Computed values

Crystal	Space group	Functional	Electron density-of-states effective mass [m0]	Electron effective mass in the lightest direction [m0]	Maximum directional electron effective mass [m0]	Vertical energy gap from the conduction band edge to the next band up [eV]	Density of states effective mass of holes m$_{dh}$ [m0]	Lowest hole effective mass in any crystal direction [m0]
orthorhombic TlFeSe$_{2}$	Fdd2	r2SCAN+rVV10	2.80	2.01	2.91	0.33	1.41	0.49
rhombohedral KY$_{2}$InTe$_{4}$	R$\bar{3}$m	r2SCAN+rVV10	2.05	0.43	4.83	0.21	0.51	0.24